We ran r²SCAN+rVV10//rev-vdW-DF2 on Ru(C6H6) adsorbed on Al-terminated RuAl(100) precovered with 9.3 Al per nm² (1.07 nm² cell) (remark: the same calculation in rev-vdW-DF2 missed its lab check on clean surfaces) and found that its formation energy (against Ru(s), CH4(g) and H2(g)) is 5.14 eV and its change in adsorption energy from the clean surface (positive if weaker) is -1.37 eV.